compound, symmetry, theory, remark, result
mercury indium selenide, P-42m, PET-OMat-S (machine-learned potential), without LO-TO splitting, highest optical phonon frequency at Γ 196 1/cm
intermetallic V2AgGa, P4/mmm, r2SCAN+SOC, -, V/N 14.4 A^3/atom
MnPt5, Cmmm, HSEsol, -, magnetic moment 0.96 Bohr magnetons per atom
intermetallic NbTi2Mo5, I4/mmm, r2SCAN meta-GGA, -, electronic density of states near the Fermi level (within about 0.2 eV) 1.045 states/eV per atom